Calculated properties

Task: estimate the rev-vdW-DF2 result for the reaction SiH2Cl2* → SiHCl2* + H* on Si-terminated NiSi2(111) (remark: not checked against measurements).
Answer: reaction energy with each species adsorbed separately -0.76 eV

Task: estimate the RPBE//rev-vdW-DF2 result for the surface reaction Al(C2H5)Br2_ads → AlBr2_ads + C2H5_ads at the Al/Sc-terminated (111) surface of Al3Sc (remark: this method puts whole depositions too far uphill).
Answer: reaction energy with each species adsorbed separately 0.34 eV

Task: estimate the r²SCAN+rVV10 result for the reaction O-H* + Ta(NMe2)5 → O-Ta(NMe2)4* + HNMe2 (first ligand exchange) on hydroxylated α-Al2O3(0001) with 15.3 bridging OH/nm² (1.37 nm² supercell) (remark: not checked against measurements; other bonds change too).
Answer: energy change on going from the separated reactants to the separated products -0.18 eV

Task: estimate the optB88-vdW//rev-vdW-DF2 result for the reaction AlH2(hfac)* → AlH(hfac)* + H* on Al-terminated θ-CuAl2(001) (hfac: hexafluoroacetylacetonate) (remark: this method puts whole depositions too far uphill).
Answer: reaction energy with each species adsorbed separately 0.01 eV

Task: estimate the r²SCAN+rVV10//rev-vdW-DF2 result for the Langmuir–Hinshelwood step cyclo[C(CH(CH3)2)CHCHC(CH3)(O)CHCH](a) + O(a) → cyclo[C(CH(CH3)2)CHCC(CH3)(O)CHCH](a) + OH(a) over Ru(10-15) (remark: not checked against measurements).
Answer: reaction energy with each species adsorbed separately 0.18 eV

Q: What does optB88-vdW//rev-vdW-DF2 give for Mo–ligand bond breaking in Mo(N(CH3)2)3* to form Mo(N(CH3)2)2* and N(CH3)2* on the Si-terminated Mo3Si(110) slab (remark: this method puts whole depositions too far uphill)?
A: The reaction energy with each species adsorbed separately is -0.30 eV.

Task: estimate the PBE0-D3(BJ) on r²SCAN+rVV10 geometries result for the reaction Zr-O + H2O → Zr-OH + H-O of one molecule with one Zr-O bond in amorphous ZrO2 (at one 2.05 Å bond picked as typical, with the attacked Zr bonded to 7 O, and the leaving O to 3 Zr at angles of 98° and 140° to the bond) (remark: the same calculation in r2SCAN+rVV10 missed its lab check on reaction energies; a learned potential made the glass; other bonds change too; the search is unsure in glasses with a metal; the attacked bond doesn't fully break).
Answer: overall reaction energy from the free gas molecule and guest-free glass to the product (negative if downhill) 0.17 eV

Q: What does PBE0-D3(BJ) on r²SCAN+rVV10 geometries give for the reaction Si-Si + H2O → Si-OH + H-Si of one molecule with one Si-Si bond in amorphous hydrogenated silicon-rich nitride (SiN:H) with 13 atomic percent hydrogen (simulation cell Si52N56H16) (one typical site, d(Si–Si) = 2.5 Å, attacked Si bound to 3 N + 1 Si, leaving Si to 3 N + 1 Si, ∠(attacked–leaving–neighbor) = 81°, 109°, 133°) (remark: the same calculation in r2SCAN+rVV10 missed its lab check on reaction energies; the glass is a bond-switching model; the attacked bond doesn't fully break)?
A: The overall reaction energy from the free gas molecule and guest-free glass to the product (negative if downhill) is -0.49 eV.

Task: estimate the HSE06-D3(BJ)//r²SCAN+rVV10 result for the reaction Hf(OtBu)4 → Hf(OtBu)3* + OtBu* (Hf(OtBu)4 = tetrakis(tert-butoxo)hafnium) on model native oxide of W: a-WO3, 4.1 OH nm⁻² (surface cell area 1.46 nm²) (remark: not checked against measurements; one patch of a glass that a learned potential made).
Answer: adsorbed-product state energy with respect to the isolated reactants -1.65 eV

Task: estimate the r²SCAN+rVV10 result for the reaction O-[C6H15Si]* + Hf(NMe2)4 → O-Hf(NMe2)3* + [C6H15Si]NMe2 (Hf(NMe2)4 = tetrakis(dimethylamido)hafnium) at a full inhibitor layer of butyl(dimethylamino)dimethylsilane (bound by SiMe2(nBu)(NMe2) + H* → SiC6H15* + C2H7N; 2.1 per nm²) on amorphous SiO2 with 4.1×10¹⁴ OH/cm² (surface cell area 1.45 nm²) (remark: not checked against measurements; one patch of a glass that a learned potential made; the separated products may be too high; the slab has a lower form).
Answer: ΔEr for non-interacting reactants going to non-interacting products 0.36 eV

Task: estimate the rev-vdW-DF2 result for the reaction MoO2Cl* → MoOCl* + O* on Mo(110) (remark: this method puts whole depositions too far uphill).
Answer: reaction energy with each species adsorbed separately -0.64 eV

Q: What does rev-vdW-DF2 give for the reaction Al(N(CH3)2)2(Me-amd)* → Al(N(CH3)2)(Me-amd)* + N(CH3)2* on Al-terminated RuAl(100) (Me-amd: N,N'-dimethylacetamidinate) (remark: this method puts whole depositions too far uphill)?
A: The reaction energy with each species adsorbed separately is 0.46 eV.

Q: What does optB88-vdW//rev-vdW-DF2 give for cleavage of chlorine from surface-bound SiHCl3, with SiHCl2 and Cl both staying adsorbed, on Mo5Si3(110) terminated by silicon (remark: not checked against measurements)?
A: The reaction energy with each species adsorbed separately is -1.91 eV.

Q: What does RPBE//r²SCAN+rVV10 give for the ligand transfer O* + SO2Cl2 → O-SO2Cl* + Cl*, which hands Cl to a top Mg atom (originally bonded to 5 O) on clean MgO(100) (1.41 nm² supercell) (remark: not checked against measurements; the ligand ends on another atom)?
A: The E(product) − E(separated reactants) is -0.49 eV.

Task: estimate the rev-vdW-DF2 on r²SCAN+rVV10 geometries result for the reaction Si-CH3 + NH3 → Si-NH2 + CH4 of one molecule with one Si-CH3 bond in organosilicate glass (SiCOH) with CH3/Si = 1 (Si22C22O33H66 model) (typical-bond average, N = 3) (remark: the same calculation in r2SCAN+rVV10 missed its lab check on reaction energies; the glass is a bond-switching model).
Answer: reaction energy E_rxn (w.r.t. the isolated molecule and bare glass, by-product outgassed, negative if downhill) -0.63 eV

Q: What does rev-vdW-DF2 give for the elementary step SiCl4* + * → SiCl3* + Cl* on tetragonal MoSi2(112) with Si termination (remark: not checked against measurements)?
A: The reaction energy with each species adsorbed separately is -1.45 eV.

Q: What does rev-vdW-DF2 give for the reaction cyclo[CCCH2CH2CHCHCHCH2]* + O* → cyclo[CCCH2CH2CCHCHCH2]* + OH* on Rh(211) (remark: not checked against measurements)?
A: The reaction energy with each species adsorbed separately is 0.17 eV.

Q: What does r²SCAN+rVV10//rev-vdW-DF2 give for the loss of one H atom from adsorbed CH3NC(CH3)NCH to the Al/Ni-terminated NiAl(110) surface, leaving CH3NC(CH3)NC* and H* (remark: not checked against measurements)?
A: The reaction energy with each species adsorbed separately is 0.25 eV.

Task: estimate the rev-vdW-DF2//r²SCAN+rVV10 result for the ligand transfer F* + Al(CH3)3 → CH3* + AlF(CH3)2, which hands CH3 to a top Sr atom (originally bonded to 7 F) on (111) SrF2 (1.29 nm² supercell) (remark: not checked against measurements; the ligand ends on another atom).
Answer: energy change of reaction, separated reactants to products after desorption 1.05 eV

Task: estimate the rev-vdW-DF2 result for HCl* dissociation to Cl* and H* on the Cu(111) surface (remark: not checked against measurements).
Answer: reaction energy with each species adsorbed separately -1.12 eV

Q: What does optB88-vdW//rev-vdW-DF2 give for MoO2Cl* dissociation to MoOCl* and O* on the Mo/N termination of β-Mo2N(001) (remark: this method puts whole depositions too far uphill)?
A: The reaction energy with each species adsorbed separately is 0.24 eV.

Task: estimate the RPBE//rev-vdW-DF2 result for the surface reaction Rh(CH2CHCH2)2(CH2CHCH)_ads → Rh(CH2CHCH2)2_ads + CH2CHCH_ads at the Al/Rh-terminated (110) surface of RhAl (remark: this method puts whole depositions too far uphill).
Answer: reaction energy with each species adsorbed separately -0.38 eV

Q: What does RPBE//rev-vdW-DF2 give for the reaction TiBr4* + H* → TiBr3* + HBr* on Al-terminated Al3Ti(110) (remark: this method puts whole depositions too far uphill; the program warned about an electronic state)?
A: The reaction energy with each species adsorbed separately is 1.22 eV.

Task: estimate the HSE06-D3(BJ)//r²SCAN+rVV10 result for the reaction N-H* + Mo(NMe2)4 → N-Mo(NMe2)3* + HNMe2 (Mo(NMe2)4 = tetrakis(dimethylamido)molybdenum) on AlN(0001) with 3/4 ML NH2 and 1/4 ML NH3 on the top-layer Al atoms (surface cell area 1.00 nm²) (remark: not checked against measurements; a structure isn't fully relaxed; its electronic state is in doubt; the polar slab has an unscreened field).
Answer: adsorbed-product state energy with respect to the isolated reactants -0.60 eV and product desorption energy 0.37 eV

Task: estimate the optB88-vdW//r²SCAN+rVV10 result for the reaction [C2H5S]* + Ru(tmm)(CO)3 → [C2H5S]Ru(tmm)(CO)2* + CO (Ru(tmm)(CO)3 = tricarbonyl(trimethylenemethane)ruthenium) at a full inhibitor layer of ethanethiol (bound by EtSH → C2H5S* + ½ H2; 5.0 per nm²), less one molecule per cell, on bare TiN(100) (1.78 nm² cell) (remark: not checked against measurements).
Answer: adsorbed-product state energy with respect to the isolated reactants 0.32 eV

Q: What does optB88-vdW//rev-vdW-DF2 give for the elementary step WOI3* + * → WI3* + O* on tetragonal WSi2(112) with Si termination (remark: this method puts whole depositions too far uphill; the surface itself rearranges)?
A: The reaction energy with each species adsorbed separately is -0.91 eV.

Q: What does rev-vdW-DF2 give for the elementary step CN_ads → C_ads + N_ads at the Si-terminated TaSi2(10-12) surface (remark: not checked against measurements; the surface itself rearranges)?
A: The reaction energy with each species adsorbed separately is -0.56 eV.

Task: estimate the HSE06-D3(BJ)//r²SCAN+rVV10 with a CCSD(T) cluster correction result for the etch step (*Si)SiCl3 + *Si-Cl → *Si-*Si + SiCl4(g), where the two that stay were already bonded before the step (SiCl4 leaving, with a neighbour's Cl; once the site has reacted with 2 HCl) on Si(111) whose top-layer Si atoms each carry one Cl (1.15 nm² supercell) (remark: not checked against measurements; includes the strain of a crowded layer).
Answer: E_rxn to the adsorbed product state -0.59 eV

Task: estimate the RPBE//rev-vdW-DF2 result for the reaction SiH2Br* → SiHBr* + H* on W(110) (remark: not checked against measurements).
Answer: reaction energy with each species adsorbed separately -0.44 eV

Q: What does HSE06-D3(BJ)//r²SCAN+rVV10 give for the reaction O-H* + MoCl5 → O-MoCl4* + HCl on amorphous TiO2 with 4.1×10¹⁴ OH/cm² (surface cell area 1.46 nm²) (remark: not checked against measurements; one patch of a glass that a learned potential made)?
A: The adsorbed-product state energy with respect to the isolated reactants is -2.00 eV, the ΔEr for non-interacting reactants going to non-interacting products is -1.60 eV and the product desorption energy is 0.40 eV.

Q: What does optB88-vdW//rev-vdW-DF2 give for the reaction TiF4* + SiCl3* → TiF3* + SiCl3F* on Si-terminated C49-TiSi2(021) (axes a < c < b) (remark: this method puts whole depositions too far uphill; the surface itself rearranges)?
A: The reaction energy with each species adsorbed separately is -0.38 eV.

Q: What does rev-vdW-DF2 give for the step in which adsorbed Al(CH3)3 and adsorbed TaCl5 react to give adsorbed Al(CH3)3Cl and adsorbed TaCl4 on Al-terminated Al3Ta(110) (remark: this method puts whole depositions too far uphill; the program warned about an electronic state)?
A: The reaction energy with each species adsorbed separately is -0.57 eV.